| Crystal | Symmetry | System | Theory | Remark | Result |
|---|---|---|---|---|---|
| trigonal InBAl2N4 | No. 156 | - | HSE03 | - | theoretical band gap E_g 2.0 eV |
| ScF3 | P63/mmc | - | BEEF-vdW | - | theoretical E_g^dir 4.836 eV |
| orthorhombic Sr2Au2Bi | No. 71 | - | r²SCAN | - | electronic density of states near the Fermi level (within about 0.2 eV) 0.377 states/eV per atom |
| orthorhombic lead(IV) oxide (PbO2) | No. 62 | - | HSE | doubtful | theoretical E_g^dir 0.612 eV |
| tetragonal YScSe | No. 129 | (001) plane strained biaxially by -0.8% | MACE-MPA-0 (machine-learned potential) | - | average volume per atom 22 A^3/atom |
| rhombohedral In6BAs7 | No. 160 | - | GGA-PBEsol | - | heat of formation 0.0 eV atom⁻¹ |
| monoclinic Ti4Ge2SnPb | No. 10 | - | HSE | - | theoretical band gap E_g 0.0 eV |
| trigonal RbNaRhF6 | No. 149 | - | GGA-PBEsol | - | heat of formation -2.2 eV atom⁻¹ |